DFT results

At the r²SCAN with HSE06 band edges level, Nb on Zr's site in ZrO2 (space group Pca21) (with the pure elements as reservoirs) (remark: not checked against measurements) shows a formation energy for E_F in the middle of the band gap of 2.12 eV and a thermodynamically stable charge state at E_F = E_VBM + E_g/2 of 1 e.
At the r²SCAN+rVV10 level, wz-ZnO with Ti and compensating vacancies on 4.17% and 4.17% of the cation lattice sites, respectively (unstressed single-domain crystal, disorder represented by a single Zn₄₄Ti₂O₄₈ quasirandom cell) shows a clamped-ion term e33^(0) of -0.67 C/m2, an e33 (internal-strain contribution) of 2.08 C/m2 and a clamped-ion elastic stiffness C33 of 304 GPa.